First-principles data

* bare GeO₂ rutile (110) surface, surface Ge atom (bonded to 6 O; 1.1 Å below the surface's top heavy atom; one of 6 alike): r2SCAN+rVV10 shortest Ge–O bond 1.79 Å, longest Ge–O bond length 1.99 Å